DFT results

RPBE//r2SCAN+rVV10 predicts that the reaction B2H6(g) → BH3* + BH3(g) (dissociative adsorption) at the two atoms of one dimer (bare Si and bare Si) on Si(001)-(2×1) with all other surface sites capped by Br (2.36 nm² simulation cell) (remark: not checked against measurements) has an adsorption energy before reaction (negative if bound) of 0.18 eV and a reaction energy (from the separated reactants to the separated products) of 0.29 eV.
RPBE//r2SCAN+rVV10 gives the etch step H2O2(g) → H2O (near the surface, with no covalent bond to it) + O (on the site's neighbour Si and a further Ge), with the surface's Si-Ge parted (the first reaction of H2O2 near the Si-Si back bond of (*Ge)(*GeH)(*Si)SiH) on Si0.5Ge0.5(100)-(2×1):H (one H per dimer atom) (at a site with one Si that starts bonded to Si at 2.36, Si at 2.36, Si at 2.39 and Ge at 2.41 Å, 1.22 nm² cell) (remark: not checked against measurements; one random arrangement of the alloy) an adsorption energy before reaction (negative if bound) of 0.15 eV and a reaction energy (from the separated reactants to the product) of -3.28 eV.
HSE06-D3(BJ)//r2SCAN+rVV10 predicts that the reaction O-SiMe3* + O → O-SiMe2(CH2)* + OH (hydrogen abstraction by a radical; following O-H* + SiMe3(NMe2) → O-SiMe3* + HNMe2; the grafted Si is bonded to one O of the surface) on silanol-terminated SiO2(101) in the α-cristobalite structure, α_OH = 4.9 OH/nm² (single silanols only) (1.63 nm² simulation cell) (remark: not checked against measurements) has an adsorption energy before reaction (negative if bound) of -0.01 eV, a reaction energy (from the separated reactants to the separated products) of -0.02 eV, a reaction energy (from the separated reactants to the separated products, at the best site found) of -0.07 eV, a reaction energy (from the separated reactants to the adsorbed products, before desorption) of -0.16 eV and a desorption energy of the gaseous product of 0.14 eV.